First-principles data

Formula  Space group  Theory  Electron DOS effective mass [m₀]  Nc at room temperature [cm⁻³]  gap to the next-higher conduction band [eV]  Hole effective mass [m₀]  Valence band DOS mass [m₀]  NV (300 K) [cm⁻³]
CaY2Te4  Imma, no. 74  r2SCAN+rVV10  0.50  8.9e+18  0.06  0.61  0.68  1.4e+19